DFT results

[HSE06 hybrid DFT] wurtzite Al0.75Sc0.25N with C on 2.08% of the anion sites and O on 2.08% of the anion sites, stress-free, one quasi-random Al36Sc12CN46O cell (remark: the same calculation in r2SCAN+rVV10 missed its lab check): optical permittivity perpendicular to c = 4.61, optical permittivity along c = 4.89
[PW6B95-D3(BJ)//ωB97X-D3(BJ)] the gas-phase reaction Hf(CH3O)(MeCp)2(CH3) + Si(NH2)4 → Hf(MeCp)2(CH3)(NH2) + Si(NH2)3(OCH3), second reactant: a molecular model of an amino group; surface modeled: silicon nitride (remark: not checked against measurements): transition-state enthalpy at 298 K (relative to the separated reactants, singlet path, step 1 of 2) = -6.5 kJ/mol
[DFT (PBEsol)] wurtzite-phase AlN, (0001) film at -1% biaxial strain (remark: the same calculation in r2SCAN+rVV10 missed its lab check): optical permittivity perpendicular to c = 4.51, optical permittivity along c = 4.76
[HSE06 (relaxed in HSE06) + transition-state theory with r2SCAN prefactors] H interstitial in amorphous In-Ga-Zn-O (In:Ga:Zn = 2:1:2), 161-atom sample no. 4 (remark: a learned potential made the glass; the activation energy is too high, to judge by measurements; corrected for the glass's own relaxation): activation energy of the defect's diffusivity (charge +1, 100 to 400 °C) = 1.17 eV, log10 of the diffusivity's Arrhenius prefactor in cm²/s (charge +1, 100 to 400 °C) = -1.7
[r2SCAN on HSE06 geometries] monoclinic hafnium oxide (space group P2₁/c), Hfᵢ defect, charge -1, spin 1/2, about C1 symmetry, nucleus: Hf with 7 O at 2.12 to 2.28 Å and 1 Hf at 2.65 Å, 2.65 Å from the atom with the most spin (remark: hardly checked against measurements for such a metal; the orbital term is left out, and may be large; the isotropic part lacks core polarization): isotropic ¹⁷⁷Hf hyperfine coupling a = 74.6 MHz, axial ¹⁷⁷Hf hyperfine coupling b (A∥ = a + 2b) = 10.3 MHz
[r2SCAN+rVV10] Ta(NMe2)5 adsorbed on α-cristobalite SiO2(101) with 4.9 single silanols per nm², coverage 0.61 per nm², intact (remark: at best metastable, as a reacted form is lower in r2SCAN+rVV10): deformation energy of the surface = 0.13 eV, deformation energy of the adsorbate = 0.16 eV, interaction energy of the deformed adsorbate and surface = -1.21 eV, nonlocal dispersion term of the adsorption energy = -0.54 eV
[DD-r2SCAN] zinc-blende SiGe (space group F-43m), Os on Si's site, an ordered alloy, in its lowest form at each charge (remark: the same atoms are lower as another defect; not checked against measurements): relaxation volume (charge 0) = 0.3 Å³, slope of the formation energy with tensile biaxial strain in the (001) plane (charge 0) = -2 meV/%, slope of the formation energy with tensile strain under uniaxial stress along [110] (charge 0) = -1 meV/%
[ωB97M-V//ωB97X-D3(BJ)] gaseous Y(OEt)2, name: diethoxoyttrium (remark: not checked against measurements): adiabatic ionization energy = 5.34 eV
[RPBE//rev-vdW-DF2] reaction Co(CO)3(NO)* → Co(CO)3* + NO* on Si-terminated CoSi2(111) precovered with 3.6 CO per nm², 1.12 nm² cell (remark: the path may rise further; only an estimate, as no saddle converged): energy of the transition state relative to the gas-phase reactant = 1.64 eV
[transition-state theory on rev-vdW-DF2//r2SCAN+rVV10] amorphous Al2O3 with 7.2 OH per nm², reaction Ru(tmm)(CO)3 → Ru(tmm)(CO)2* + CO (Ru(tmm)(CO)3 = tricarbonyl(trimethylenemethane)ruthenium), 1.11 nm² cell, gas at 10 Pa (remark: this method missed its lab check on sticking probabilities; a lower path may exist; one patch of a glass that a learned potential made; the slab has a lower form): Arrhenius activation energy of the reaction from the adsorbed state (250 °C) = 1.52 eV, log10 of the rate constant of the reaction from the adsorbed state in s⁻¹ (250 °C) = -1.5, log10 of the reverse rate constant in s⁻¹ (250 °C) = 7.9, log10 of the reaction probability per collision (250 °C) = -13.5
[r2SCAN on HSE06 geometries] diamond cubic silicon, Al(Si)-B(Si), charge -1, spin 1/2, about C3v symmetry, nucleus: Si with 4 Si at 2.36 to 2.37 Å, 6.11 Å from the atom with the most spin, mean of 3 alike (remark: probably depends on the cell's size; the isotropic part lacks core polarization): isotropic ²⁹Si hyperfine coupling a = -5.08 MHz, axial ²⁹Si hyperfine coupling b (A∥ = a + 2b) = -2.66 MHz
[r2SCAN on r2SCAN+rVV10 geometries] Y in place of Zr at the 180° domain wall on (100) in polar orthorhombic (Pca21) ZrO2, with the tetragonal pattern kept and the polar layers in register, charge -1, defect at (0, 0, 0) of the non-polar parent's cell, one defect per 51 Å² of wall (remark: not checked against measurements; the fixed cell favours places midway through a step; uncorrected for its images' field, which can attract the wall): binding energy to the wall (positive if they attract) = 0.063 eV
[transition-state theory on rev-vdW-DF2//r2SCAN+rVV10] clean Ru(0001) surface, tetrakis(ethylmethylamido)hafnium adsorbed on a full inhibitor layer of butylphosphonic acid (bound by BuPO3H2 → PC4H10O3* + ½ H2; 5.7 per nm²), 1.57 nm² cell, gas at 10 Pa (remark: not checked against measurements; the reference layer relaxed to a lower form; with estimated vibrations): log10 of the equilibrium fractional coverage by the intact molecule, ignoring reactions (250 °C) = -10.7
[HISS] 4H-silicon carbide, F(C)-Vac(Si), on the hexagonal site of Si and the quasi-cubic site of C, net spin 1 μB at charge +2 and 2 μB at charge +1 (remark: may be a broken-symmetry spin state; such barriers missed their lab check, and real ones can be far lower): classical capture barrier from the configuration-coordinate curves (hole capture at charge +1) = 0.75 eV, Marcus capture barrier (hole capture at charge +1) = 0.75 eV
[r2SCAN meta-GGA] amorphous oxide with a metal composition of In:Ga:Zn = 1:2:1, O atom (bonded to 3 In and 1 Ga; 3.40 Å from the defect) at interstitial H (charge -1; as a hydroxyl; nearest metals Ga at 2.5 Å, Ga at 2.6 Å, Ga at 2.9 Å, Ga at 3.0 Å and Zn at 3.2 Å) (remark: not checked against measurements; a learned potential made the glass; metals trap two of the electrons, and in HSE06 such forms are almost never as stable as charge +1; without the cell's charged background, about 0.2 eV higher per unit of positive charge; with the core hole its sign may differ): initial-state O 1s binding-energy shift (relative to its element's mean in the defect-free film) = 0.28 eV, initial-state O 1s binding-energy shift (relative to the same atom without the defect) = 0.10 eV
[r2SCAN meta-GGA] C DB with three Si nearest neighbours near the interface of SiO₂/4H-SiC, polar faces, 0.8 Å into the 4H-SiC from interface 2, the C face, (000-1), of 4H-SiC against SiO2, total charge 0, reaction: C-H → bare C + H in a nearby bond (remark: one path at one site in one model; only H's modes are counted; the same calculation in HSE06 missed its lab check): zero-point correction to the forward barrier (with hydrogen) = -0.139 eV, zero-point correction to the forward barrier (with deuterium) = -0.098 eV, zero-point correction to the reverse barrier (with hydrogen) = -0.121 eV, zero-point correction to the reverse barrier (with deuterium) = -0.086 eV, zero-point correction to the reaction energy (with hydrogen) = -0.017 eV, zero-point correction to the reaction energy (with deuterium) = -0.012 eV
[HSE06 on r2SCAN geometries] low-density a-InGaZnO₄ model with ρ = 5.53 g·cm⁻³, O atom (bonded to 1 In and 2 Ga; 3.44 Å from the defect) at an O vacancy holding one H (charge +1; as H on metal; the missing O was bonded to 1 Ga and 2 Zn; nearest metals Ga at 1.7 Å, Zn at 2.0 Å, Ga at 3.0 Å, Zn at 3.1 Å and Ga at 3.7 Å) (remark: such values missed their lab check; a learned potential made the glass): quadrupole coupling C_Q of ¹⁷O = 5.72 MHz
[RPBE ΔSCF on r2SCAN+rVV10 geometries] O(2×1)/Mo(110) with threefold-hollow adsorption at θ_O = 0.5, C atom (bonded to 3 H and C; 3.8 Å above the adsorbate-free surface's top heavy atom) of intact adsorbed acetylacetone (enol), coverage 0.89 per nm² (remark: not checked against measurements; at best metastable, as a reacted form is lower; the hole is probably overscreened in this small cell): core-level C 1s binding-energy shift (relative to C bonded to 3 H and C in gaseous Hacac, 1.49 Å from its heavy neighbour, after adding the adsorbate-free surface's work function) = -0.57 eV
[optB88-vdW//rev-vdW-DF2] dissociation of adsorbed SiCl into adsorbed Cl and Si on Ir(111) (remark: not checked against measurements): reaction energy (each species adsorbed separately) = 0.57 eV
[ωB97M-V//ωB97X-D3(BJ)] gas-phase dissociation Sn(NEtMe)2⁻ → Sn(NEtMe)⁻ + NEtMe (remark: not checked against measurements): dissociation energy at 0 K = 2.35 eV
[PBE0-D3(BJ)] gaseous [Zn(NMe2)2]2: dipole moment = 0.04 D, HOMO energy = -5.30 eV, computed HOMO-LUMO gap = 4.82 eV, zero-point energy = 858.6 kJ/mol, standard entropy at 298 K = 642 J/(mol K), harmonic wavenumber of the strongest infrared band = 2936 cm-1
[PBE0-D3(BJ)//ωB97X-D3(BJ)] gaseous n-C3F7, name: heptafluoropropyl radical (remark: not checked against measurements): vertical ionization energy = 10.41 eV, vertical electron affinity = 0.85 eV, anion vertical detachment energy = 2.82 eV
[binary-encounter-Bethe (BEB) theory on Hartree-Fock orbitals with an ωB97M-V threshold] gaseous Cu(N2), name: (dinitrogen)copper (remark: not checked against measurements; Hartree-Fock's electronic state may differ from DFT's): electron-impact ionization rate coefficient (Maxwellian electrons, kT = 2 eV) = 5.6e-16 m³/s, electron-impact ionization rate coefficient (Maxwellian electrons, kT = 3 eV) = 2.8e-15 m³/s, electron-impact ionization rate coefficient (Maxwellian electrons, kT = 5 eV) = 1.2e-14 m³/s, electron-impact ionization rate coefficient (Maxwellian electrons, kT = 10 eV) = 4.8e-14 m³/s
[r2SCAN+rVV10 on rev-vdW-DF2 geometries] bare rutile TiO2(110), ordered monolayer of the thiol C18H38S (R-SH → RS* + H*, R = octadecyl, H* on a surface anion), 3.49 molecules per nm², 2 per cell (remark: not checked against measurements; sensitive to the slab's thickness; protons moved, so the layer isn't quite the equation's product): reaction energy per molecule (from the uncoated surface and the gas, negative if favourable) = -2.49 eV